Calculated properties

## hexagonal AsBeNa(11-20) surface (P6_3/mmc), 5.7 Å film
SCAN results
EA: 3.07 eV

## rhombohedral CdMgSSe(11-20) surface (R3m), 8.4 Å film
PBE results
EA: 4.01 eV

## thortveitite-type scandium pyrosilicate(110) surface, 10.3 Å film
PBE results
EA: 3.09 eV

## LiNbO3-type lithium metatantalate(11-20) surface, 7.7 Å film
HSE06@PBE results
EA: 3.25 eV

## CeZrO2S2 (R3m), sheet, 1 layer
PBE results
remark: doubtful
EA: 6.10 eV

## orthorhombic As3GaIn2(100) surface (Imm2), 8.4 Å film
HSE06 results
EA: 3.63 eV

## trigonal CGe3(11-20) surface (P3m1), 3.6 Å film
PBE results
EA: 4.23 eV

## cubic BaF2 (Fm-3m), (111) surface, 7.2 Å film
HSE06 results
EA: 1.04 eV